{"formula": "OH-terminated α-cristobalite SiO₂(101) with 4.9 OH nm⁻² as single silanols", "case": "reaction O-WF5* + Me2NNH2 → O-WF4(NHNMe2)* + HF (co-reactant's ligand exchange; following O-H* + WF6 → O-WF5* + HF; the grafted W is bonded to one O of the surface), computational cell spanning 1.63 nm^2", "xc": "RPBE//r2SCAN+rVV10", "remark": "r2SCAN+rVV10 missed its lab check on barriers", "activation energy Ea measured from the adsorbed state [eV]": 1.91, "energy of the transition state with respect to the infinitely separated reactants [eV]": 1.42, "reverse activation barrier Ea,r with respect to the adsorbed products [eV]": 1.13}
{"formula": "bare Ge(100), with buckled dimers (p(2×2))", "case": "reaction H2O → OH* + H* (dissociative adsorption), 1.28 nm² simulation cell", "xc": "RPBE//r2SCAN+rVV10", "remark": "r2SCAN+rVV10 missed its lab check on barriers", "Ea from the adsorbed state [eV]": 0.84, "TS energy vs. separated reactants [eV]": 0.65, "reverse barrier [eV]": 1.09}
{"formula": "NH₂/H-terminated Si(100)-(2×1) (one of each per dimer, all NH₂ on one side of the row)", "case": "etch step (*Si)2(*SiH)Si(NH2) + HBr(g) → (*Si)2SiBr(NH2) + *SiH2 (HBr breaking the Si-Si dimer bond), lateral cell size: 1.18 nm²", "xc": "r2SCAN+rVV10", "remark": "this method missed its lab check on barriers; a higher saddle may lie on the way; a proton is already shared or passed in the adsorbed state", "Ea (from the adsorbed state) [eV]": 1.42}
{"formula": "β-Si₃N₄(0001) functionalized with 6.0 NH₂ and 6.0 NH per square nanometer", "case": "reaction N-Zr(NH2)2(NMe2)* + NH3 → N-Zr(NH2)3* + HNMe2 (co-reactant's ligand exchange; following N-H* + Zr(NMe2)4 → N-Zr(NMe2)3* + HNMe2 and then N-Zr(NMe2)3* + NH3 → N-Zr(NH2)(NMe2)2* + HNMe2 and then N-Zr(NH2)(NMe2)2* + NH3 → N-Zr(NH2)2(NMe2)* + HNMe2; the grafted Zr is bonded to one N, one NH and one NH2 of the surface), computational cell spanning 1.50 nm^2", "xc": "r2SCAN+rVV10", "remark": "this method missed its lab check on barriers", "activation energy Ea measured from the adsorbed state [eV]": 0.82, "energy of the transition state with respect to the infinitely separated reactants [eV]": 0.10, "reverse activation barrier Ea,r with respect to the adsorbed products [eV]": 0.41, "overall activation energy (maximum energy increase from any state to any later state, including desorption) [eV]": 0.95}